Computed values

With r²SCAN, we obtain for an alpha-PbO2-type SnO₂(110) slab (Pbcn) (outermost layer O, subsurface Sn, from the bulk band edges) an electron affinity of 5.91 eV. In the lab, SnO2 (rutile, P42/mnm) shows an electron affinity of 4.5 eV (approximate, from conduction band minimum versus vacuum).
With r2SCAN+U, we obtain for a FeSnF₄(101) slab (P-1) (outermost layer F, subsurface Fe, from the bulk band edges) an electron affinity of 2.85 eV.
Calculations on a Tm(SeO₃)Cl(001) slab (Pnma) (outermost layer Cl, subsurface O, from the bulk band edges) with HSE (remark: 4f levels left out) yield an electron affinity of 2.50 eV.
With HSE, we obtain for a Tl₅Te₂Cl(110) slab (I4/mcm) (outermost layer half a layer of Tl₄Te₂, subsurface 2 Tl, from the bulk band edges) an electron affinity of 3.91 eV.
With HSE, we obtain for the (001) surface of spinel Cu2GeO4 (I41/amd) (ending in half a plane of Cu over 2 O, from the bulk band edges) an electron affinity of 5.94 eV.
Calculations on a La₃Au₃Sb₄(211) slab (I-43d) (outermost layer Sb, subsurface La, from the bulk band edges) with r2SCAN+rVV10 yield an electron affinity of 3.45 eV.
With HSE, we obtain for a C₁₂H₈CoN₂O₆(001) slab (C2/c) (outermost layer C, subsurface HN, from the bulk band edges) an electron affinity of 3.82 eV.
Calculations on an apatite-type Ba₅V₃O₁₂F(10-10) slab (outermost layer BaO₂, subsurface Ba₂O, from the bulk band edges) with HSE yield an electron affinity of 0.88 eV.
With r2SCAN+U, we obtain for the (110) surface of SrLaCrO4 (I4mm) (ending in half a plane of O over SrLaCrO2, from the bulk band edges) an electron affinity of 2.32 eV.
Calculations on the (10-2) surface of Rb2Ni(SeO4)2·6H2O (P21/c) (ending in half a plane of H over half a plane of H and H, from the bulk band edges) with r2SCAN+U yield an electron affinity of 2.12 eV.
Calculations on an ordered Mg₀.₇₅Zn₀.₂₅O(001) slab (P4/mmm) (outermost layer MgO, subsurface MgO and MgO, from the bulk band edges) with r²SCAN yield an electron affinity of 1.14 eV.
Calculations on a Cd₄TeSe₂S(110) slab (I-42m) (outermost layer Cd₂TeS, subsurface Cd, from the bulk band edges) with HSE yield an electron affinity of 4.60 eV.